Simulation summary

hydrogenated amorphous silicon carbonitride (SiCN:H) with 39% H (modelled as Si36N22C28H54), reaction Si-C + CH3OH → Si-OCH3 + H-C of one molecule with one Si-C bond, at one 1.96 Å bond picked for a low transition state, with the attacked Si bonded to 1 N and 3 C, and the leaving C to 1 H and 3 Si at angles of 102°, 111° and 121° to the bond
functional: transition-state theory on r2SCAN+rVV10
remark: not checked against measurements; the glass is a bond-switching model; no tunnelling or back reaction
log10 of the attempt frequency in s⁻¹ at 25 °C, including the zero-point energy factor: 12.3
log10 of the rate constant in s⁻¹ from the pre-reaction complex at 400 °C: 4.8
lg r at 400 °C (reaction frequency r per bond in s⁻¹, gas uptake equilibrated at 1 bar): -1.9
log10 of the attempt frequency in s⁻¹ at 400 °C, including the zero-point energy factor: 11.9
log10 of the rate constant in s⁻¹ from the pre-reaction complex at 900 °C: 7.7
lg r at 900 °C (reaction frequency r per bond in s⁻¹, gas uptake equilibrated at 1 bar): 0.6